First-principles data

alpha-cristobalite SiO₂ (101) surface carrying 4.9 × 10¹⁴ single silanols/cm², band of the O-H stretch of hydrogen-bonded OH bonded to Hf (one mode per cell) at the reacting site before the step O-Hf(C5H5)(OH)2* + H2O → O-Hf(OH)3* + CpH (earlier: HfCp(NMe2)3 binds at O-H and loses NMe2 as HNMe2, then H2O replaces the grafted group's NMe2 with OH, releasing HNMe2 (twice)), cell area 1.6 nm² by r2SCAN+rVV10 (remark: such values missed their lab check in r2SCAN+rVV10; rough for a hydrogen-bonded group) => anharmonic wavenumber (Morse estimate) 3458 cm-1
fluorinated (-111) face of monoclinic-phase HfO₂ carrying 18.3 fluorine atoms per square nanometer, C atom (in CH3Al; bonded to 3 H and Al) of reacted AlHMe2 (split into CH3Al (on F) and CH4 (with no bond to the surface)), at a coverage of 0.76/nm² by r2SCAN ΔSCF on r2SCAN+rVV10 geometries (remark: its lab check passed, but had no case like this; the surface is metastable, as it has a lower form; other products may be lower) => core-level C 1s binding energy (from the vacuum level of the adsorbate-free surface, calibrated to one measured line) 290.76 eV